DFT results

OH-terminated α-cristobalite SiO₂(101) with 4.9 single Si-OH groups per nm², band of the antisymmetric C-H stretch of CH3 bonded to O (4 modes per cell) at the reacting site after the step O-Hf(OMe)3* + H2S → O-Hf(OMe)2(SH)* + MeOH (earlier: Hf(OMe)4 monomer binds at O-H and loses OMe as MeOH), cell area 1.6 nm² / PBEsol (remark: the product may have lower forms) / mean length of the stretching bonds 1.106 Å